Simulation summary

rev-vdW-DF2//r²SCAN+rVV10 run on amorphous HfO2 with 6.7 OH per 100 Å² of surface, inhibitor layer of dichlorodimethylsilane (bound by SiMe2Cl2 + H* → SiC2H6Cl* + HCl), 1.19 nm² surface unit cell (remark: r2SCAN+rVV10 missed its lab check on layers' densities and losses; one patch of a glass that a learned potential made) finished: saturated surface coverage, with filling stopped when sites run out or the energy gain per further molecule is more than 1.1 eV below that of the first = 3.3 molecules per nm²
rev-vdW-DF2//r²SCAN+rVV10 run on bare Ru(0001) surface, reaction C2H5S* + H2O → C2H6S + OH* at a full inhibitor layer of diethyl sulfide (bound by Et2S → C2H5S* + C2H5*; 2.5 per nm²), 1.57 nm² surface unit cell (remark: r2SCAN+rVV10 missed its lab check on layers' densities and losses; the reference surface relaxed to a lower form) finished: barrier height measured from the adsorbed state = 1.05 eV, E_TS relative to the separated reactants = 0.70 eV, reaction energy from the separated reactants to the adsorbed products = 0.63 eV, ΔE_r for non-interacting reactants going to non-interacting products = 1.84 eV, desorption energy of the gaseous by-product = 1.20 eV
rev-vdW-DF2//r²SCAN+rVV10 run on bare W(110) surface, reaction WF6 → WF5* + F* at a full inhibitor layer of butanethiol (bound by BuSH → C4H9S* + ½ H2; 6.1 per nm²), less one molecule per cell,, 1.48 nm² surface unit cell (remark: not checked against measurements; a lower path may exist; the inhibitors move aside, over an unknown barrier; the reference layer relaxed to a lower form; the top may be a constrained point on the way into the layer) finished: E_TS relative to the separated reactants = -0.46 eV, transition-state destabilization by the inhibitor (positive if raised), inhibited minus uninhibited surface at their respective best sites = 1.11 eV
transition-state theory on optB88-vdW//r²SCAN+rVV10 run on pristine (100) surface of TiN, reaction MoCl5 → MoCl4* + Cl* at a full inhibitor layer of diethyl disulfide (bound by Et2S2 → 2 C2H5S*; 2.8 per nm²), A = 1.78 nm², P = 10 Pa (remark: not checked against measurements; from a constrained structure, not a true saddle; other bonds change too; the top may be a constrained point on the way into the layer; with estimated vibrations) finished: log10 of the backward rate constant (s⁻¹) at 400 °C = 6.9
transition-state theory on ωB97M-V//r²SCAN+rVV10 run on amorphous SiO2 with 4.1 OH per nm², reaction O-H* + Si(nBu)(OH)3 → O-Si(nBu)(OH)2* + H2O (Si(nBu)(OH)3 = butyltrihydroxysilane), 1.45 nm² cell, gas at 10 Pa (remark: not checked against measurements; one patch of a glass that a learned potential made; the slab has a lower form; with estimated vibrations) finished: Arrhenius activation energy for desorption of the gaseous product at 250 °C = 0.46 eV, log10 k in s⁻¹ for the product desorption step at 250 °C = 10.0
transition-state theory on rev-vdW-DF2//r²SCAN+rVV10 run on bare Mo(110) surface, reaction [C4H9S]* + AlCl3 → Cl* + [C4H9S]AlCl2 at a full inhibitor layer of butanethiol (bound by BuSH → C4H9S* + ½ H2; 5.9 per nm²), A = 1.54 nm², P = 10 Pa (remark: not checked against measurements; from a constrained structure, not a true saddle; the products lie above the transition state; the top may be a constrained point on the way into the layer; with estimated vibrations) finished: activation energy for reaction out of the adsorbed state from the Arrhenius equation at 250 °C = 2.35 eV, log10 of the first-order rate constant for reaction of the adsorbed species, in s⁻¹, at 250 °C = -10.0, base-10 logarithm of the reactive sticking coefficient, 250 °C = -23.1
transition-state theory on rev-vdW-DF2//r²SCAN+rVV10 run on (110) face of silicon in which every outermost atom carries one hydrogen atom, tetrakis(ethylmethylamido)hafnium adsorbed, 1.25 nm² surface unit cell (remark: not checked against measurements; crowded by its periodic images) finished: Arrhenius activation energy of molecular desorption at 250 °C = 0.63 eV, log10 of the first-order rate constant for molecular desorption in s⁻¹ at 150 °C = 11.4, log10 of the first-order rate constant for molecular desorption in s⁻¹ at 250 °C = 12.8